First-principles data

At the PBEsol on rescaled r²SCAN geometries level, interstitial N paired with Cu substituting for Ru in hexagonal Ru (space group P6₃/mmc) (96-site supercell, 3.32 Å apart, sharing 3 host neighbours, N beside 6 Ru) (remark: not checked against measurements) shows a pair binding energy (positive when binding is favorable) of 0.194 eV.
At the r²SCAN+rVV10 level, single V atom on unsupported 1H-phase MoSe₂ monolayer with a Mo vacancy and three of the Se atoms bonded to it also missing, cut from the upper face (remark: this method missed its lab check) shows a binding energy at the most stable site, relative to the free atom (positive = bound) of 5.88 eV, a ΔE_TS for atom permeation, referenced to the gas-phase atom of -5.06 eV, a ΔE at the most stable site vs. bulk V of -0.97 eV, an energy relative to bulk V at the transition state for passing through of -0.15 eV, a most favorable site energy, adatom on the perfect sheet as reference of -3.90 eV and an E_TS for penetration vs. adatom on the pristine sheet of -3.08 eV.
According to RPBE on rescaled r²SCAN geometries, the substitutional Mn-Ti pair (both on Cu sites) in cubic Cu (space group Fm3̄m) (108-site supercell, 3.56 Å apart, on lattice sites 3.57 Å apart, sharing 4 host neighbours) (remark: the same calculation in r2SCAN missed its lab check on indium's pairs in Cu and Ag) has a pair binding energy (positive when binding is favorable) of 0.044 eV.
According to HSE06+rVV10 on r²SCAN+rVV10 geometries, one Ca atom on free-standing monolayer 1H-MoSe2 with a vacancy of one Mo and all its six Se neighbours (remark: the same calculation in r2SCAN+rVV10 missed its lab check; the empty opening is metastable) has a binding energy at the most stable site, relative to the free atom (positive = bound) of 5.03 eV, a ΔE_TS for atom permeation, referenced to the gas-phase atom of -4.83 eV, a most favorable site energy, adatom on the perfect sheet as reference of -3.81 eV and an E_TS for penetration vs. adatom on the pristine sheet of -3.61 eV.
At the rev-vdW-DF2 on r²SCAN+rVV10 geometries level, F (one atom) on suspended graphene containing a divacancy (remark: barely checked against measurements) shows a binding energy at the most stable site (relative to the free atom, positive if bound) of 2.91 eV, an energy relative to ½ F₂, at its deepest site of -1.73 eV and a lowest-energy-site energy relative to adsorption on the pristine layer of -1.02 eV.
According to rev-vdW-DF2 on r²SCAN+rVV10 geometries, an isolated H atom on suspended monolayer h-BN with one N monovacancy (the relaxed defect's two sides differ, and one is called the upper) (remark: barely checked against measurements) has a binding energy at the most stable site (relative to the free atom, positive if bound) of 4.10 eV, an energy relative to ½ H₂, at its deepest site of -1.68 eV and a lowest-energy-site energy relative to adsorption on the pristine layer of -4.03 eV.
At the RPBE on r²SCAN+rVV10 geometries level, one Ca atom on free-standing monolayer h-BN with a four-atom hole (one N and its three neighbours) whose 6 rim atoms each carry one H (remark: the same calculation in r2SCAN+rVV10 missed its lab check) shows a binding energy at the most stable site, relative to the free atom (positive = bound) of -0.11 eV, a ΔE_TS for atom permeation, referenced to the gas-phase atom of 1.66 eV, a most favorable site energy, adatom on the perfect sheet as reference of 0.01 eV and an E_TS for penetration vs. adatom on the pristine sheet of 1.56 eV.
At the r²SCAN+rVV10 level, one O atom on free-standing graphene with a four-atom hole (one C and its three neighbours) (remark: barely checked against measurements; a lower site may be missing) shows a binding energy at the most stable site (relative to the free atom, positive if bound) of 7.40 eV, an energy relative to ½ O₂, at its deepest site of -4.60 eV and a lowest-energy-site energy relative to adsorption on the pristine layer of -5.61 eV.